Computed values

CsKPtH2 (space group R3m) by r2SCAN+rVV10 => me* (∥ ab) 0.82 m₀, electron mass parallel to the c-axis 0.65 m₀
Cr3SeI6Br (space group P3m1) by r2SCAN+U+rVV10 => me* (∥ ab) 0.68 m₀, electron mass parallel to the c-axis 1.6 m₀
K2TiSeS2 (space group Cmcm) by r2SCAN+rVV10 => electron mass parallel to the c-axis 0.35 m₀, me* along a 7.8 m₀, effective mass of electrons along the crystallographic b axis 17 m₀
C24H40N2O4 (space group P-1) by r2SCAN+rVV10 => electron mass in a direction 10° away from the perpendicular to the b–c plane 10 m₀, me* (9° from [001]) 20 m₀
CsRb2Np3O12 (space group R-3m) by r2SCAN meta-GGA => me* (∥ ab) 40 m₀
Y2CuInTe4 (space group Cmcm) by r2SCAN+rVV10 => me* along a 0.23 m₀, effective mass of electrons along the crystallographic b axis 0.70 m₀, electron mass parallel to the c-axis 14 m₀
magnesium selenate (MgSeO4) (space group Cmce) by r2SCAN meta-GGA => electron mass parallel to the c-axis 0.37 m₀, effective mass of electrons along the crystallographic b axis 0.53 m₀, me* along a 0.55 m₀
RbAgScCl6 (space group C2) by r2SCAN+rVV10 => effective mass of electrons at an angle of 2° to [101] 4.7 m₀, effective mass of electrons along the crystallographic b axis 6.2 m₀, effective electron mass m*e (∥ [10−1]) 15 m₀
CsF2 (space group I4/mmm) by r2SCAN meta-GGA => me* (∥ ab) 49 m₀, electron mass parallel to the c-axis 16 m₀
C6H18Cl2N2O2 (space group P-1) by r2SCAN+rVV10 => electron effective mass me* (18° off the b-axis) 1.0 m₀, electron effective mass at 7° from the a axis 1.3 m₀, electron effective mass at 11° from the normal to the ab plane 7.9 m₀
LaAgF4 (space group P4/mmm) by r2SCAN meta-GGA => me* (∥ ab) 0.58 m₀, electron mass parallel to the c-axis 0.59 m₀
K3HoBr6 (space group P2_1/c) by r2SCAN+rVV10 => effective mass of electrons along the crystallographic b axis 4.6 m₀, me* (14° from [001]) 8.8 m₀, electron mass in a direction 14° away from the perpendicular to the b–c plane 15 m₀
Na2LiIBr6 (space group P1) by r2SCAN+rVV10 => me* (2° from [001]) 1.3 m₀, effective mass of electrons at an angle of 18° to [11−1] 9.6 m₀, effective mass of electrons at an angle of 23° to [1−10] 20 m₀
C17H40N8O10 (space group C2) by r2SCAN+rVV10 => effective mass of electrons along the crystallographic b axis 5.0 m₀, effective mass of electrons at an angle of 11° to [10−1] 7.7 m₀, electron effective mass at 21° from the normal to the ab plane 13 m₀
CuAs2O6 (space group C2/m) by r2SCAN meta-GGA => effective mass of electrons along the crystallographic b axis 2.1 m₀, electron effective mass at 31° from the normal to the ab plane 3.9 m₀, electron effective mass at 31° from the a axis 15 m₀
C15H11Br2N3Zn (space group C2/c) by r2SCAN+rVV10 => me* (10° from [001]) 3.6 m₀, effective mass of electrons along the crystallographic b axis 6.5 m₀, electron mass in a direction 10° away from the perpendicular to the b–c plane 9.7 m₀
LaAgOTe (space group P4/nmm) by r2SCAN meta-GGA => me* (∥ ab) 1.3 m₀, electron mass parallel to the c-axis 0.84 m₀
Bi3AuO6 (space group Cmc2_1) by r2SCAN meta-GGA => me* along a 0.58 m₀, effective mass of electrons along the crystallographic b axis 1.2 m₀, electron mass parallel to the c-axis 2.0 m₀
CsPuBr6 (space group R-3m) by r2SCAN+rVV10 => me* (∥ ab) 6.8 m₀, electron mass parallel to the c-axis 11 m₀
C12H15ClN2OS (space group P-1) by r2SCAN+rVV10 => electron effective mass me* (6° off the b-axis) 5.5 m₀, electron effective mass at 24° from the a axis 7.2 m₀, effective mass of electrons at an angle of 10° to [101] 13 m₀
Nb3PoBr7 (space group P3m1) by r2SCAN+rVV10 => me* (∥ ab) 9.5 m₀, electron mass parallel to the c-axis 1.2 m₀
arsenic trisulfide (As2S3) (space group R-3m) by r2SCAN+rVV10 => me* (∥ ab) 0.20 m₀, electron mass parallel to the c-axis 3.2 m₀
BaTeSe (space group C2) by r2SCAN+rVV10 => me* along a 0.094 m₀, effective mass of electrons along the crystallographic b axis 0.30 m₀, electron effective mass perpendicular to the ab plane 5.5 m₀
LiNpTi2O8 (space group C2/m) by r2SCAN meta-GGA => me* along a 32 m₀